{"formula": "monoclinic Y3GeTe2", "sg": "No. 12", "xc": "vdW-DF3-opt1", "density of states N(E) averaged over approximately EF ± 0.4 eV [states/eV per atom]": 0.338}
{"formula": "tetragonal Ni4Co3Fe8Mn", "sg": "No. 99", "xc": "AM05", "remark": "doubtful", "density of states N(E) averaged over approximately EF ± 0.4 eV [states/eV per atom]": 1.220, "spin polarization near EF [%]": -13.06, "max. atomic spin moment ms [Bohr magnetons]": 2.522}
{"formula": "La2Ag3CuAl4", "sg": "P-4m2", "case": "Ga substituting for Al (site 2 of 3), 5% Ga", "xc": "r2SCAN", "density of states N(E) averaged over approximately EF ± 0.4 eV [states/eV per atom]": 0.584}
{"formula": "trigonal W2Nb2S7Te", "sg": "No. 156", "xc": "MS0", "density of states N(E) averaged over approximately EF ± 0.4 eV [states/eV per atom]": 0.428}
{"formula": "trigonal Sn3TiS7Te", "sg": "No. 156", "case": "S-site Cl (ClS) (site 2 of 7), 1 in 21", "xc": "rVV10", "density of states N(E) averaged over approximately EF ± 0.4 eV [states/eV per atom]": 0.483}
{"formula": "W2RuAl5", "sg": "P4/mmm", "case": "Zn substituting for Al (next to 8 Al and 4 W), 1 in 20", "xc": "HSE06", "density of states N(E) averaged over approximately EF ± 0.4 eV [states/eV per atom]": 0.422}
{"formula": "tetragonal GaFeMn2", "sg": "No. 123", "xc": "r2SCAN", "remark": "doubtful: it relaxed to a cell whose proportions differ from the given one's by over 8%", "density of states N(E) averaged over approximately EF ± 0.4 eV [states/eV per atom]": 0.602, "spin polarization near EF [%]": -55.76, "max. atomic spin moment ms [Bohr magnetons]": 3.474}
{"formula": "2H-TaS2", "case": "Ta-site Mo (MoTa), 1 in 8", "xc": "rev-vdW-DF2", "remark": "doubtful: the cells may differ in a second way, such as a distortion that only some of them made, so their differences needn't come from the stated change", "density of states N(E) averaged over approximately EF ± 0.4 eV [states/eV per atom]": 0.596}